With r2SCAN + SOC, we obtain for Na5NpO6 [C2/m] (remark: The undoped crystal's own electrons and holes change the coefficient by 10 μV/K or more up to 10¹⁹ per cm³ at 900 K, and the second set's often at heavier doping and lower temperature too. Those values hang on the gap, and on giving electrons and holes the same relaxation time. r2SCAN usually makes a gap too narrow. HSE06 gives these bands a gap of 2.94 eV; The holes are so heavy that they may hop rather than move in bands, which the calculation assumes) a undoped Seebeck coefficient (best conducting, 600 K) of 1063 μV/K, a undoped Seebeck coefficient (best conducting, 900 K) of 729 μV/K, a undoped Seebeck coefficient (second, 600 K) of 1081 μV/K, a undoped Seebeck coefficient (second, 900 K) of 739 μV/K, a undoped Seebeck coefficient (third, 600 K) of 1099 μV/K and a undoped Seebeck coefficient (third, 900 K) of 782 μV/K.

Calculations on Al2BaSi2 [Pnma, orthorhombic] with HSE06 + SOC yield a undoped Seebeck coefficient (c, 300 K) of 41 μV/K, a undoped Seebeck coefficient (c, 600 K) of 42 μV/K and a undoped Seebeck coefficient (c, 900 K) of 46 μV/K.

With r2SCAN + SOC, we obtain for ordered In0.5Ga0.5S [I4/mcm, tetragonal] (remark: The undoped crystal's own electrons and holes change the coefficient by 10 μV/K or more up to 10²⁰ per cm³ at 300 K, up to 10²⁰ at 600 K and up to 10²⁰ at 900 K, and the second set's often at heavier doping and lower temperature too. Those values, of which some even have their sign reversed, hang on the overlap, and on giving electrons and holes the same relaxation time. r2SCAN can close a real gap. HSE06 gives these bands no gap) a undoped Seebeck coefficient (300 K) of -1 μV/K, a undoped Seebeck coefficient (600 K) of 0 μV/K and a undoped Seebeck coefficient (900 K) of -2 μV/K.

Calculations on Rh2SrB2 [Fddd, orthorhombic] with r2SCAN + SOC (remark: The undoped crystal's own electrons and holes change the coefficient by 10 μV/K or more up to 10²¹ per cm³ at 300 K, up to 10²¹ at 600 K and up to 10²¹ at 900 K, and the second set's often at heavier doping and lower temperature too. Those values hang on the overlap, and on giving electrons and holes the same relaxation time. r2SCAN can close a real gap. HSE06 gives these bands no gap) yield a undoped Seebeck coefficient (a, 300 K) of -6 μV/K, a undoped Seebeck coefficient (a, 600 K) of -18 μV/K, a undoped Seebeck coefficient (a, 900 K) of -33 μV/K, a undoped Seebeck coefficient (b, 300 K) of 21 μV/K, a undoped Seebeck coefficient (b, 600 K) of 39 μV/K and a undoped Seebeck coefficient (b, 900 K) of 49 μV/K.